First-principles data

Q: What does PET-OMAD-S (machine-learned potential) give for a tantalum atom occupying a scandium lattice site (site 2 of 2) in Sc3ZrPd12 (#123) (1 in 6)?
A: The substitution energy is 1.09 eV.

Q: What does DFT (r2SCAN) give for a gallium atom occupying a zinc lattice site (site 1 of 3) in Ba2PdZn4Ge3 (#21) (1 in 12) (remark: doubtful: it includes the strain energy of another functional's geometry)?
A: The substitution energy is -0.05 eV.

Q: What does r²SCAN+SOC give for Al substituting for Ge (site 6 of 7) in Sn8Ge7Si (P1) (1 in 14) (remark: doubtful: it includes the strain energy of another functional's geometry)?
A: The substitution energy is -0.28 eV.

Task: estimate the DFT (r2SCAN) result for a ruthenium atom occupying a molybdenum lattice site in MoO3-II (#11) (1 in 8) (remark: doubtful: it includes the strain energy of another functional's geometry).
Answer: substitution energy 5.56 eV

Task: estimate the vdW-DF2 result for a zirconium atom occupying a calcium lattice site in Ca2Rh4NiB4 (#69) (1 in 8) (remark: doubtful: it includes the strain energy of another functional's geometry).
Answer: substitution energy 1.09 eV

Q: What does DFT-PBEsol give for Pb substituting for Bi in Pd3Bi2MnO8 (P-1) (1 in 4)?
A: The substitution energy is 0.02 eV.

Q: What does MACE-MPA-0 (machine-learned potential) give for a zinc atom occupying an aluminum lattice site (next to 1 Ag, 6 Al and 5 Cu) in Ag3Cu2Al5 (#8) (1 in 15)?
A: The substitution energy is 0.05 eV.

Q: What does optB86b-vdW give for Cu substituting for Co in Nb2Cr3Co (R-3m) (1 in 4) (remark: doubtful: it includes the strain energy of another functional's geometry)?
A: The substitution energy is 0.50 eV.

Q: What does r²SCAN+rVV10+SOC give for a tellurium atom occupying a selenium lattice site (next to 4 Sr and 2 Y) in Sr4YSe5 (#87) (1 in 15)?
A: The substitution energy is 0.92 eV.

Q: What does hybrid DFT (HSE06) give for Gd substituting for Y in Y3Pt2Au3 (P31m) (1 in 9)?
A: The substitution energy is 0.25 eV.

Q: What does vdW-DF3-opt2 give for a sodium atom occupying a calcium lattice site in C14 Laves phase CaCd2 (1 in 12) (remark: doubtful: it includes the strain energy of another functional's geometry)?
A: The substitution energy is 0.71 eV.

Q: What does DFT (r2SCAN) give for As substituting for Ge (site 1 of 3) in Rh5Ge7 (I4mm) (1 in 21)?
A: The substitution energy is -0.26 eV.

Task: estimate the DFT (r2SCAN) result for a silver atom occupying a silicon lattice site in TiSi2 (#153) (1 in 18).
Answer: substitution energy 2.51 eV

Q: What does SevenNet-0 (machine-learned potential) give for an antimony atom occupying an aluminum lattice site (site 1 of 2) in D022 TiAl3 (#139) (1 in 27)?
A: The substitution energy is 0.72 eV.

Q: What does hybrid DFT (HSE06) give for a scandium atom occupying a barium lattice site in double perovskite Ba2InTaO6 (1 in 8) (remark: doubtful)?
A: The substitution energy is 2.33 eV.

Q: What does r²SCAN+rVV10 give for a nickel atom occupying a calcium lattice site in CaAl2O4 (#11) (1 in 4)?
A: The substitution energy is 5.99 eV.

Q: What does PET-MAD-S 1.6 (machine-learned potential) give for a silicon atom occupying an aluminum lattice site (next to 2 Al and 6 Au) in La2Au7Al3 (#10) (1 in 6)?
A: The substitution energy is 0.75 eV.

Q: What does DFT-PBEsol give for a carbon atom occupying an aluminum lattice site in CuAl2O4 (#141) (1 in 8)?
A: The substitution energy is 6.49 eV.

Task: estimate the rVV10 result for an indium atom occupying a lead lattice site in SbPbF7 (#2) (1 in 4).
Answer: substitution energy 1.67 eV

Task: estimate the DFT (r2SCAN) result for a cadmium atom occupying a titanium lattice site in Ti2Pd3 (#12) (1 in 12).
Answer: substitution energy 0.45 eV

Task: estimate the PET-OMAD-S (machine-learned potential) result for a sodium atom occupying a magnesium lattice site in ordered Mg0.75Hg0.25S (#215) (1 in 12).
Answer: substitution energy 1.79 eV

Q: What does r²SCAN+D3(BJ) give for a phosphorus atom occupying a germanium lattice site in Sr3GeN3 (#148) (1 in 6)?
A: The substitution energy is -1.74 eV.

Q: What does MACE-MPA-0 (machine-learned potential) give for an aluminum atom occupying a platinum lattice site in Pt3In8Ga (#221) (1 in 6)?
A: The substitution energy is 1.83 eV.

Task: estimate the hybrid DFT (HSE06) result for a phosphorus atom occupying a nitrogen lattice site (site 2 of 3) in Ga6Al2N3As5 (#1) (1 in 6) (remark: doubtful: it includes the strain energy of another functional's geometry).
Answer: substitution energy -0.14 eV

Q: What does DFT (r2SCAN) give for a strontium atom occupying a potassium lattice site in CsK2ScP2O8 (#164) (1 in 4)?
A: The substitution energy is 0.86 eV.

Task: estimate the PET-MAD-S 1.6 (machine-learned potential) result for Ag substituting for Pt (site 1 of 4) in Pt2Cu (P3m1) (1 in 24).
Answer: substitution energy 0.60 eV

Task: estimate the DFT (r2SCAN) result for P substituting for N in CsC2N2I3 (Pmmn) (1 in 8).
Answer: substitution energy 1.52 eV

Q: What does DFT-PBEsol give for a lead atom occupying a silicon lattice site in Zr6FeSi2 (#157) (1 in 6)?
A: The substitution energy is 1.50 eV.

Task: estimate the DFT-PBEsol result for an indium atom occupying a thallium lattice site (site 1 of 2) in ordered Cs0.5Rb0.5TlI2 (#10) (1 in 8).
Answer: substitution energy 0.44 eV

Task: estimate the r²SCAN+rVV10 result for a cobalt atom occupying a copper lattice site in CuHfP2 (#129) (1 in 8).
Answer: substitution energy -0.47 eV

Task: estimate the mBEEF result for an iron atom occupying a cobalt lattice site in CoPtO4 (#109) (1 in 4) (remark: doubtful: it includes the strain energy of another functional's geometry).
Answer: substitution energy -0.36 eV

Task: estimate the DFT-PBEsol result for a palladium atom occupying a titanium lattice site in TiAu4 (#12) (1 in 6).
Answer: substitution energy 1.34 eV